Formula  Case  Method  Density of states within about 0.2 eV of the Fermi energy [states/eV per atom]  Interlayer binding energy of the bilayer [J/m^2]
tantalum disulfide  sheet, bilayer, one layer rotated by 180°, S at the hollow site  PBE+D3(BJ)  0.738  0.539